Cr-substituted polar orthorhombic HfO₂ with Cr on 12.5% of cation sites and 3.12% of the O sites vacant to compensate it, stress-free, one quasi-random Hf28Cr4O62 cell by r2SCAN+rVV10 => Cr effective coordination number 5.8, average bond length l_av of Cr 2.013 Å, Hf effective coordination number 6.5, average bond length l_av of Hf 2.119 Å, O effective coordination number 3.3, average bond length l_av of O 2.105 Å
hydrogenated amorphous silicon nitride (SiN:H) with 20% H (modelled as Si44N62H26), reaction Si-H + HF → Si-F + H2 of one molecule with one Si-H bond, at one 1.49 Å bond picked for a low product, with the attacked Si bonded to 1 H and 3 N, and the leaving H to 1 Si, in the product by r2SCAN+rVV10 (remark: the glass is a bond-switching model) => d(Si–F) between the attacked atom and the F from the molecule 1.63 Å
Sc/Sb co-substituted anatase TiO₂ with 1 Sc and 1 Sb on the Ti sublattice per 8 f.u., lowest arrangement found, stress-free, space group Cm, the ideal anatase cell's axes a ≤ b by DFT-LDA (remark: not checked against measurements; includes local shifts around the defects) => average Ti polar off-centering along a 0.000 Å, mean polar displacement Δ_Ti along b 0.003 Å, average Ti polar off-centering along c 0.012 Å
amorphous In2O3, In atom (bonded to 5 O at 2.04 to 2.22 Å) (the lower in coupling of 2 such), defect-free, quenched sample 1 by HSE06 on r2SCAN geometries (remark: such values missed their lab check, which had only other elements; a learned potential made the glass; the sign means little, as η is near 1) => ¹¹⁵In quadrupolar coupling constant C_Q -230 MHz
non-crystalline TiO₂, reaction Ti-O + NH3 → Ti-NH2 + H-O of one molecule with one Ti-O bond, at one 1.79 Å bond picked for a low product, with the attacked Ti bonded to 5 O, and the leaving O to 2 Ti at an angle of 138° to the bond by transition-state theory on r2SCAN+rVV10 (remark: not checked against measurements; a learned potential made the glass; other bonds change too; the attacked bond doesn't fully break; no tunnelling or back reaction) => log10 of the frequency factor in s⁻¹ at 25 °C, zero-point term included 15.5, log10 of the frequency factor in s⁻¹ at 400 °C, zero-point term included 14.0, log10 of the frequency factor in s⁻¹ at 900 °C, zero-point term included 13.6
amorphous Si3N4 with 4.3 NH2 and 4.3 NH per nm², inhibitor layer of ethanethiol (bound by EtSH + NH2* → C2H5S* + NH3), 1.16 nm² cell by rev-vdW-DF2//r2SCAN+rVV10 (remark: r2SCAN+rVV10 missed its lab check on layers' densities and losses; one patch of a glass that a learned potential made; the slab has a lower form; this layer may not form) => reaction energy per molecule for raising the grafting density from 0 to 0.9 nm⁻² -0.34 eV, reaction energy per molecule for raising the grafting density from 0.9 to 1.7 nm⁻² -0.20 eV, reaction energy per molecule for raising the grafting density from 1.7 to 2.6 nm⁻² -0.20 eV, reaction energy per molecule for raising the grafting density from 2.6 to 3.4 nm⁻² -0.13 eV, reaction energy per molecule for raising the grafting density from 3.4 to 4.3 nm⁻² 0.46 eV
Si-terminated TaSi₂(101̄2) surface with one Si atom at 4.2 Å depth replaced by Cu by rev-vdW-DF2 => height h of Cu above the top atoms of the bare surface -4.10 Å, Cu displacement from the ideal lattice site 0.07 Å, nearest-neighbor Cu–Si distance 2.47 Å, nearest-neighbor Cu–Ta distance 2.67 Å, Bader charge on Cu -0.33 e, maximum host-atom displacement Δr_max 0.16 Å
monoclinic HfO2 (P21/c), F on O's site, in its lowest form at each charge by r2SCAN meta-GGA (remark: not checked against measurements) => lowest principal elastic dipole moment at charge +1 and E_F = E_v (positive sign: defect expands the lattice) -3.2 eV, intermediate principal component of the defect elastic dipole in charge state +1, Fermi energy at the valence-band maximum, positive for a defect that expands the host 1.1 eV, maximum principal elastic dipole, charge +1, E_F − E_VBM = 0 (positive for expansion) 2.9 eV
an isolated pair of neutral Kr and Ta atoms, lowest electronic state found, relative to the separate atoms by scalar-relativistic Hartree-Fock (remark: not checked against measurements) => two-body interaction energy at 0.35 Å separation 8960.8 eV, two-body interaction energy at 0.4 Å separation 6125.0 eV, two-body interaction energy at 0.45 Å separation 4323.0 eV, two-body interaction energy at 0.5 Å separation 3104.4 eV, two-body interaction energy at 0.6 Å separation 1625.6 eV, two-body interaction energy at 0.7 Å separation 913.2 eV
the reaction SiH3I* → SiH2I* + H* on Si-terminated ZrSi2(021) (axes c < a < b) by rev-vdW-DF2 (remark: not checked against measurements) => reaction energy at infinite separation of the adsorbed species -1.26 eV
RuAl (Pm-3m), free-standing 0.78 nm thick (111) film, 9 atomic layers, both faces Al-terminated, with 6.5 Cl atoms/nm² adsorbed in an ordered layer on the top face, 300 K, current along [1-21] by RPBE on rescaled r2SCAN geometries (remark: not checked against measurements) => width-normalised ballistic conductance for a chemical potential shift of -0.2 eV 5.99 G₀/nm, width-normalised ballistic conductance for a chemical potential shift of -0.1 eV 5.19 G₀/nm, width-normalised ballistic conductance for a chemical potential shift of +0.1 eV 5.84 G₀/nm, width-normalised ballistic conductance for a chemical potential shift of +0.2 eV 6.09 G₀/nm
polar orthorhombic (Pca21) Hf0.5Zr0.5O2 with Ge on 6.25% of the cation sites and uncompensated vacancies on 1.56% of the O sites, stress-free, one quasi-random Hf15Zr15Ge2O63 cell, uniform polarization reversal with oxygen crossing the cation planes, through Pbcm by r2SCAN meta-GGA (remark: not checked against measurements) => ferroelectric switching barrier 158.4 meV per formula unit, energy difference between the reversed and initial states at fixed dopant positions 6.0 meV per formula unit, half the switched polarization along c 74.1 μC cm⁻²
gas-phase electron–GaOI collision process yielding the GaO⁺ fragment ion, a neutral I atom and 2 free electrons by PBE0-D3(BJ)//ωB97X-D3(BJ) (remark: not checked against measurements) => thermodynamic energy threshold E_thr at 0 K 12.31 eV
16-formula-unit cell of α-PbO₂-phase TiO₂ containing 1 Mg and 2 Ta in place of Ti atoms, lowest arrangement found, stress-free, space group C2 by r2SCAN+rVV10 (remark: not checked against measurements; the α-PbO2-type cell's phonons weren't tested) => smallest unit-cell parameter 4.563 Å, middle lattice parameter 4.920 Å, lattice constant along the longest crystallographic axis 5.529 Å, V_f.u. 31.03 Å³, maximum atomic offset with respect to the ideal structure 0.13 Å
Ga at the Σ3 (111)[1-10] symmetric tilt grain boundary in fcc Cu, one solute atom per 0.66 nm² by r2SCAN meta-GGA (remark: not checked against measurements) => E(solute at its most stable site on either fracture surface) − E(solute on a substitutional site in bulk Cu) -0.49 eV
Ni (Fm3̄m), bound vacancy–carbon pair, ferromagnetic, C next to 6 Ni by RPBE (remark: not checked against measurements) => vacancy trapping energy of interstitial carbon neglecting zero-point energy (positive when trapping is favorable) 0.12 eV, E_bind(C_i–vacancy) incl. ZPE (attraction positive) 0.12 eV
the aqueous half-reaction [MoO3F(OH)]²⁻ + H2O + H⁺ + e⁻ ⇌ [MoOF(OH)4]²⁻ by ωB97M-V/C-PCM//B3LYP-D4 with no outer waters (remark: the same calculation in ωB97M-V/SMD missed its lab check) => standard electrode potential vs SHE -0.13 V
addition channel of the gas-phase MoO₂I₂ + SiH₄ reaction leading to MoH(O)(SiH₃O)I₂ by r2SCAN-D4//ωB97X-D3(BJ) (remark: not checked against measurements) => ΔH‡(298 K) relative to separated reactants on the singlet surface 78.9 kJ/mol
F_Se in free-standing monolayer penta-PdSe₂ by r2SCAN+rVV10+SOC (remark: such values missed their lab check) => transition level ε(+/0) measured from the VBM -0.51 eV, transition level ε(+/0) measured down from the CBM 2.12 eV, ε(+1/0) vs. vacuum -6.12 eV, transition level ε(0/-) measured from the VBM 1.30 eV, transition level ε(0/-) measured down from the CBM 0.30 eV, ε(0/-1) vs. vacuum -4.30 eV
Zn(C₂H₅)Cl(ads) → Zn(C₂H₅)(ads) + Cl(ads) on the W(110) surface by optB88-vdW//rev-vdW-DF2 (remark: the same calculation in rev-vdW-DF2 missed its lab check; no saddle, as the path falls straight to the products; a reactant or product has no intact minimum) => highest energy on the proposed pathway, relative to the vapor-phase reactant -1.53 eV
gas-phase ion-pair formation e⁻ + GeMeI3 → GeMeI2⁺ + I⁻ + e⁻ by CCSD(T)//ωB97X-D3(BJ) (remark: not checked against measurements) => thermodynamic energy threshold E_thr at 0 K 6.82 eV
Na–Cu pair (neutral atoms, isolated), lowest electronic state found, classical scattering by the repulsive part of the potential, by centre-of-mass energy by scalar-relativistic MP2 (remark: not checked against measurements; less sure, as one determinant describes the pair poorly) => σ_MT(E = 100 eV) 2.73 Å², σ_MT(E = 300 eV) 1.60 Å², σ_MT(E = 1000 eV) 0.752 Å², σ_MT(E = 3000 eV) 0.345 Å²
Hf₀.₅Zr₀.₅O₂ (orthorhombic, (100) orientation) on SiO₂ (amorphous), O atom (bonded to 2 Zr at 2.05 to 2.18 Å and 1 Hf at 2.06 Å; 2.5 Å from the defect's centre; 2.9 Å into the orthorhombic Hf0.5Zr0.5O2 from the interface) at an O vacancy (charge -2; 1.8 Å into the orthorhombic Hf0.5Zr0.5O2 from the interface) in a stack by PBEsol ΔSCF on HSE06 geometries (remark: atoms' shifts narrowly missed their lab check; one small model of the interface; the alloy is an ordered stand-in) => core-level O 1s binding-energy shift (relative to the mean line inside the orthorhombic Hf0.5Zr0.5O2 without the defect) -0.59 eV, initial-state part of the O 1s shift (relative to the mean line inside the orthorhombic Hf0.5Zr0.5O2 without the defect) -0.49 eV, final-state (screening) component of the O 1s binding-energy shift with respect to the mean peak position inside the orthorhombic Hf₀.₅Zr₀.₅O₂ without the defect -0.10 eV
NH₂(ads) → NH(ads) + H(ads) on RhAl(110) with mixed Al/Rh termination by harmonic transition-state theory on r2SCAN+rVV10//rev-vdW-DF2 (remark: the same calculation in rev-vdW-DF2 missed its lab check on barriers) => log10 of the forward rate constant in s⁻¹ at 200 °C 4.6, log10 of the forward rate constant in s⁻¹ at 300 °C 6.1, log10 of the forward rate constant in s⁻¹ at 400 °C 7.1, log10(k_rev/s⁻¹) at 300 °C, per site at unit coverages 1.8
TS1 (aqueous Ge–Si cleavage by HF₂⁻, Ge(SiH₃)F₂-SiH₃ cluster model of SiGe), 3 further explicit waters, etchant at 1 mol/L, associative path; at this point: Ge-O forms and 2 H transfers by B3LYP-D4/C-PCM => length of the Ge–Si bond to the leaving group 2.397 Å, imaginary-mode frequency ν_i (magnitude) 755 cm-1, bond-forming Ge–O distance 2.140 Å, forming bond–leaving group bond angle 91 deg
H-elimination step cyclo[C(CHCH₂)CHCHCHCH]* → cyclo[C(CHCH)CHCHCHCH]* + H* on an Ir(211) slab by rev-vdW-DF2 (remark: not checked against measurements) => reaction energy at infinite separation of the adsorbed species 0.08 eV
amorphous InGaZnO4 of low density (4.75 g/cm³), O atom (bonded to 2 In and 1 Ga; 3.61 Å from the defect) at an O vacancy holding one H (charge +1; as H on metal; the missing O was bonded to 2 In and 1 Zn; nearest metals In at 1.7 Å, In at 2.4 Å, Ga at 3.1 Å, Zn at 3.3 Å and In at 3.6 Å) by r2SCAN meta-GGA (remark: such values missed their lab check; a learned potential made the glass) => ¹⁷O QCC (C_Q) 4.58 MHz, quadrupolar asymmetry parameter η_Q 0.58
ZrO₂(1̄11) (monoclinic, clean surface), surface Zr atom (bonded to 6 O, and to N of the adsorbate; 1.2 Å below the adsorbate-free surface's top heavy atom) beside reacted trisilylamine (split into SiH3 (on O) and H6NSi2 (on Zr)), coverage 0.75 per nm² by HSE06 ΔSCF on r2SCAN+rVV10 geometries (remark: its lab check passed, but had no case like this; its calibration, in a metal, may not carry over; other products may be lower; less sure for a transition metal in a compound) => Zr 3d5/2 XPS binding energy referred to the vacuum level of the surface before adsorption and calibrated to a single measured peak 186.47 eV
model Ru native oxide: disordered RuO₂ overlayer on Ru(0001), 3.8 OH per nm², reaction RuO4 → RuO3* + O*, 1.57 nm² cell, gas at 10 Pa by transition-state theory on r2SCAN+rVV10 (remark: this method missed its lab check on sticking probabilities; a structure isn't fully relaxed; includes a rearrangement of the surface; its electronic state is in doubt; one patch of a glass that a learned potential made; the product can fall back, so it assumes a further step that takes 1 s; with estimated vibrations) => common logarithm of the net per-site reaction rate in s⁻¹ at 150 °C, competition from other reactions ignored -8.4, common logarithm of the net per-site reaction rate in s⁻¹ at 250 °C, competition from other reactions ignored -6.9, common logarithm of the net per-site reaction rate in s⁻¹ at 350 °C, competition from other reactions ignored -5.9, common logarithm of the net per-site reaction rate in s⁻¹ at 450 °C, competition from other reactions ignored -5.2
gaseous MoCl3(OtBu), name: (tert-butoxo)trichloromolybdenum by B2GP-PLYP-D3(BJ)//ωB97X-D3(BJ) (remark: the singlet is spin-contaminated, so the true gap is probably about twice this) => singlet energy relative to the triplet (without ZPE) 0.35 eV
amorphous SiO2 with 4.1 OH per nm², reaction O-H* + AlCl3 → O-AlCl2* + HCl, 1.45 nm² cell, gas at 10 Pa by transition-state theory on HSE06-D3(BJ)//r2SCAN+rVV10 (remark: r2SCAN+rVV10 missed its lab check on sticking probabilities; one patch of a glass that a learned potential made; the adsorbed and transition states count from slightly different forms of the surface; the slab has a lower form) => Arrhenius parameter E_a for the rate constant from the adsorbed state at 250 °C 0.67 eV, lg(k/s⁻¹) for the reaction starting from the adsorbed state, 250 °C 5.3
Cr–Br pair (neutral atoms, isolated), lowest electronic state found, head-on collision, by centre-of-mass energy by scalar-relativistic CCSD(T) (remark: not checked against measurements; less sure, as one determinant describes the pair poorly) => internuclear separation at closest approach for E = 100 eV 1.032 Å